{"formula": "natalyite (NaVSi2O6)", "xc": "r²SCAN+U", "magnetic moment [Bohr magnetons per atom]": 0.00}